Computed values

Q: What does DFT-PBEsol give for the Ca-Cu-Sn compound CaCu2Sn2 [C2/m, no. 12]?
A: The density of states N(E) averaged over approximately E_F ± 0.2 eV is 0.365 states/eV per atom.

Task: estimate the optB88-vdW result for tantalum cadmium iodide (TaCdI4) [C2/m, no. 12].
Answer: density of states N(E) averaged over approximately E_F ± 0.2 eV 0.603 states/eV per atom

Q: What does PET-OMat-S (machine-learned potential) give for Ru2NiPtO8 [Immm]?
A: The frequency of the lowest Γ-point optical mode (negative values denote imaginary frequencies) is 166.4 cm-1.

Q: What does DFT-r2SCAN give for lanthanum manganese silicide (LaMn2Si2) [I4/mmm, no. 139] (remark: doubtful)?
A: The frequency of the lowest Γ-point optical mode (negative values denote imaginary frequencies) is -465.0 cm-1.

In experiments on GaTe (C2/m), the formation enthalpy is -78.8 kJ/mol (298 K, calorimetry).
Task: estimate the HSE06+D3(BJ) result for GaTe [R3m] (remark: doubtful: it includes the strain energy of another functional's geometry).
Answer: ΔE_f -0.38 eV atom⁻¹

Q: What does DFT-PBEsol give for zirconium titanium vanadium nitride (Zr2TiVN4) [I4/mmm, no. 139] (remark: not the ground state)?
A: The total magnetic moment per atom is 0.14 μB/atom.

Q: What does DFT-PBEsol give for the Mg-Sc-Cu compound MgScCu2 [Fm-3m, no. 225]?
A: The frequency of the lowest Γ-point optical mode (negative values denote imaginary frequencies) is 99.33 cm-1.

Q: What does DFT-HSE06 give for tantalum oxide (TaO) [P4/nmm, no. 129] (under uniaxial strain of +2.4% in the [001] direction)?
A: The density of states N(E) averaged over approximately E_F ± 0.2 eV is 0.527 states/eV per atom and the Fermi velocity averaged over the Fermi surface is 4.440 10⁵ m/s.

Task: estimate the SevenNet-l3i5 (machine-learned potential) result for Ir3Ga [P4/mmm] (remark: without LO-TO splitting).
Answer: highest Γ-point phonon frequency 231 cm-1

Q: What does DFT (LDA) give for TiRu5 [Cmmm]?
A: The density of states N(E) averaged over approximately E_F ± 0.2 eV is 1.068 states/eV per atom.

Task: estimate the DFT-r2SCAN result for TiNb4 [C2/m].
Answer: lattice parameter along the a axis 13.82 Å, cell length b 4.611 Å, c-axis length 2.829 Å, D_calc 7.821 g/cc, mean nearest-neighbour distance 2.809 Å and interaxial angle β in the conventional cell 98.86 deg

Q: What does DFT-r2SCAN give for Ni3CuSn2 [P6/mmm]?
A: The density of states N(E) averaged over approximately E_F ± 0.2 eV is 0.482 states/eV per atom, the orientationally averaged unscreened plasma frequency is 4.626 eV, the intraband plasma frequency ω_p (E ∥ ab) is 3.189 eV, the c-axis unscreened plasma energy is 6.622 eV, the directionally averaged resistivity–mean free path product is 15.67 10⁻¹⁶ Ω m² and the basal-plane resistivity scaling figure of merit (ρ_0λ) is 27.15 10⁻¹⁶ Ω m².

Task: estimate the DFT-PBEsol result for MgSeO [P213, no. 198] (remark: doubtful).
Answer: conduction-band effective mass 1.06 m_0

Q: What does SevenNet-0 (machine-learned potential) give for the Sr-Ca-La-Pt compound SrCaLa2Pt8 [C2/m, no. 12] (remark: doubtful: it relaxed to a cell whose proportions differ from the given one's by over 8%)?
A: The cell volume per atom is 22.9 Å³/atom.

Q: What does DFT-PBEsol give for zirconium tantalum carbide (ZrTaC) [R3m, no. 160] (remark: without LO-TO splitting)?
A: The highest Γ-point phonon frequency is 646 cm-1.

Task: estimate the DFT-PBEsol result for lutetium indium bismuth oxide (Lu2InBiO6) [R3, no. 146].
Answer: θ_D from elastic constants 340.2 K